DFT results

* clean Pt(111), one impact of a neutral 6.8 eV Xe atom, 30° off normal, 0 K slab, initial line of flight 1.38 and 1.86 Å from two Pt atoms of the top layer, depth z positive into the slab from the outermost host atom: r²SCAN molecular dynamics (remark: one trajectory, not a mean) depth of the impinging particle after 1.3 fs of simulation time -4.28 Å, depth of the impinging particle after 24 fs of simulation time -3.65 Å, depth of the impinging particle after 44.4 fs of simulation time -3.08 Å, depth of the impinging particle after 65 fs of simulation time -2.52 Å, depth of the impinging particle after 87.6 fs of simulation time -2.00 Å, depth of the impinging particle after 93.2 fs of simulation time -1.92 Å
* amorphous SiO2 with 1.4 free OH per nm², one impact of a neutral 15 eV Ar atom, incident along the normal, aimed at a point 0.1 Å from the middle of the widest gap between the top atoms, on a line that passes 0.78 Å from O 3.4 Å below the top and 1.48 Å from Si 3.7 Å below the top, slab at 0 K, depths below the host's highest atom, negative above it: r²SCAN molecular dynamics (remark: one trajectory, not a mean; a learned potential made the glass) depth of the impinging particle after 68.8 fs of simulation time 2.78 Å, depth of the impinging particle after 125.8 fs of simulation time 1.71 Å, depth of the impinging particle after 166.3 fs of simulation time 0.52 Å, depth of the impinging particle after 208.3 fs of simulation time -0.70 Å, depth of the impinging particle after 250.3 fs of simulation time -1.94 Å
* initially bare Cu(111), after adding 9.1 Cl per nm², one impact of a neutral 50 eV Ar atom, incident along the normal, aimed at a point 0.1 Å from the middle of the widest gap between the top atoms, on a line that passes 0.09 Å from Cu 0.5 Å below the top and 1.39 Å from Cu 2.5 Å below the top, slab at 0 K, depths below the host's highest atom, negative above it: r²SCAN molecular dynamics (remark: the pseudopotentials make the closest collision's repulsion too high; one trajectory, not a mean) depth of the impinging particle after 31.4 fs of simulation time -0.85 Å, depth of the impinging particle after 45.6 fs of simulation time -1.50 Å, depth of the impinging particle after 59.4 fs of simulation time -2.15 Å, depth of the impinging particle after 72.6 fs of simulation time -2.80 Å, depth of the impinging particle after 85.7 fs of simulation time -3.45 Å, depth of the impinging particle after 98.6 fs of simulation time -4.10 Å
* bare Si(100), with buckled dimers (p(2×2)), one impact of a neutral 35 eV Ar atom, incident along the normal, on a line that passes 1.79 Å from Si at the top and 0.84 Å from Si 1.4 Å below the top, slab at 0 K, depths below the host's highest atom, negative above it: r²SCAN molecular dynamics (remark: one trajectory, not a mean) depth of the impinging particle after 31.9 fs of simulation time 0.41 Å, depth of the impinging particle after 33.2 fs of simulation time 0.52 Å, depth of the impinging particle after 81.6 fs of simulation time 1.59 Å, depth of the impinging particle after 210.7 fs of simulation time 1.18 Å, depth of the impinging particle after 303.7 fs of simulation time -0.55 Å, depth of the impinging particle after 387.7 fs of simulation time -2.50 Å
* (0001) surface of graphite, one impact of a neutral 5 eV Ar atom, 60° off normal, 0 K slab, initial line of flight 1.79 and 1.37 Å from two C atoms of the top layer, depth z positive into the slab from the outermost host atom: r²SCAN molecular dynamics (remark: one trajectory, not a mean) depth of the impinging particle after 72.8 fs of simulation time -2.26 Å, depth of the impinging particle after 88.4 fs of simulation time -2.39 Å, depth of the impinging particle after 119.6 fs of simulation time -2.84 Å, depth of the impinging particle after 135.2 fs of simulation time -3.09 Å, depth of the impinging particle after 150.7 fs of simulation time -3.36 Å, depth of the impinging particle after 181.9 fs of simulation time -3.89 Å
* clean W(100), one impact of a neutral 25 eV He atom, incident along the normal, on a line that passes 0.35 Å from W 1.5 Å below the top and 1.87 Å from W 3.1 Å below the top, slab at 0 K, depths below the host's highest atom, negative above it: r²SCAN molecular dynamics (remark: one trajectory, not a mean) depth of the impinging particle after 0.4 fs of simulation time -2.77 Å, depth of the impinging particle after 2.3 fs of simulation time -2.12 Å, depth of the impinging particle after 4.1 fs of simulation time -1.47 Å, depth of the impinging particle after 6.1 fs of simulation time -0.82 Å, depth of the impinging particle after 8.1 fs of simulation time -0.18 Å, depth of the impinging particle after 10.2 fs of simulation time 0.46 Å
* fluorinated (1̄11) facet of m-HfO₂ carrying 18.3 F per nm², one impact of a neutral 35 eV Ar atom, incident along the normal, aimed at a point 0.1 Å from the middle of the widest gap between the top atoms, on a line that passes 1.73 Å from F 1.0 Å above the top and 1.85 Å from F 0.3 Å above the top, slab at 0 K, depths below the host's highest atom, negative above it: r²SCAN molecular dynamics (remark: one trajectory, not a mean) depth of the impinging particle after 1 fs of simulation time -3.90 Å, depth of the impinging particle after 6 fs of simulation time -3.25 Å, depth of the impinging particle after 11 fs of simulation time -2.60 Å, depth of the impinging particle after 16.1 fs of simulation time -1.95 Å, depth of the impinging particle after 21.5 fs of simulation time -1.31 Å, depth of the impinging particle after 26.7 fs of simulation time -0.92 Å